DFT results

crystal  system  functional  remark  result
anatase (titanium(IV) oxide)  N_O center, net magnetization 0 μB (q = +5), 1 μB (q = +4)  r2SCAN  it has rearranged away from the named sites; one charge is never the lowest (negative U); this method missed its lab check  trap level E_t − E_v (+5/+4) 1.42 eV; trap depth E_c − E_t (+5/+4) 1.11 eV
monoclinic zirconium(IV) oxide  F_O–Ge_Zr complex, lowest-energy configuration for each charge state  r2SCAN  not checked against measurements  trap level E_t − E_v (+1/-1) 2.78 eV; pressure derivative of the (+1/-1) level position above the valence-band maximum 32 meV/GPa; shift per unit pressure of the (+1/-1) trap depth measured from the conduction band edge, E_C − E_T -31 meV/GPa